DFT results

crystal; space group; theory; result
C14H9LaN2O10; P-1; r²SCAN+rVV10; "EFG V_zz (La) 6.60 ×10²¹ V/m²; asymmetry parameter η of the La EFG tensor 0.97; magnitude of C_Q(La) 32.9 MHz; highest La NQR frequency 6.32 MHz"
Hf4CP2N; P-3m1; r2SCAN; "ε″ (interband, 0.5 eV) 28; ε″ (interband, 0.75 eV) 12; ε″ (interband, 1 eV) 18; ε″ (interband, 1.25 eV) 23; ε″ (interband, 1.5 eV) 23; ε″ (interband, 2 eV) 18"